DFT results

BaSbTe3 (102) (space group P2_12_12_1); r2SCAN (remark: perhaps lowered by a distortion); surface energy: 0.32 J/m²
Cr2Zn (01-11) (space group P-3m1); r2SCAN; surface energy: 1.54 J/m²
V12Cu3Ga5N4 (space group R3), (21-31) surface; r2SCAN; surface energy: 2.62 J/m²
Mn3CoPd2 (103) (space group P4/mmm); r2SCAN; surface energy: 1.78 J/m²
Cu(SO2)4(AsF6)2 (010) (space group P2_1/c); r²SCAN+rVV10; surface energy: 0.15 J/m²
Rb4KBaMg8Ga8(NO)F48·2H2O (1-10) (space group P1); r2SCAN; surface energy: 0.55 J/m²
Fr4SnTe4 (space group I-42m), (110) surface; r²SCAN+rVV10; surface energy: 0.26 J/m²
NbWFe4 (11-21) (space group P6_3mc); PBEsol; surface energy: 3.46 J/m²
Nb4BeSi (space group P4/mcc), (102) surface; r2SCAN; surface energy: 2.78 J/m²
Cr3Mn2 (space group I4/mmm), (103) surface; r²SCAN+rVV10; surface energy: 2.14 J/m²
hexagonal Laves phase NbFe2 (10-11); r2SCAN; surface energy: 2.74 J/m²
AgHg6InSi4O4F24 (120) (space group P1); r2SCAN (remark: may be polar); surface energy: 0.42 J/m²
CaNbO3 (0001) (space group R3c); r2SCAN; surface energy: 1.00 J/m²
MoCrRu4ZnAl (101) (space group P4/mmm); PBEsol; surface energy: 2.98 J/m²
Nd6Fe2Ga (space group Immm), (010) surface; r2SCAN; surface energy: 0.97 J/m²
BaCu2S2 (space group P21/c), (110) surface; r2SCAN; surface energy: 0.47 J/m²
ZrMo2O8 (11-1) (space group C2/c); r2SCAN; surface energy: 0.61 J/m²
V6RuTl (210) (space group Pm-3); r2SCAN; surface energy: 2.37 J/m²
KPb4B3N6 (space group Im-3m), (321) surface; r2SCAN (remark: perhaps lowered by a distortion); surface energy: 0.06 J/m²
Cr2Mn3 (space group I4/mmm), (101) surface; r²SCAN+rVV10; surface energy: 2.08 J/m²
Sr2FeRuO6 (space group C2/m), (021) surface; r2SCAN (remark: may be polar); surface energy: 1.33 J/m²
InTe-I (100); r²SCAN+rVV10; surface energy: 0.30 J/m²
Ba2Zn2Be2Mn2As2Te5 (105) (space group I-4m2); r²SCAN+rVV10; surface energy: 0.69 J/m²
MnHfO3 (01-12) (space group R3c); r²SCAN+U (remark: may be polar); surface energy: 1.54 J/m²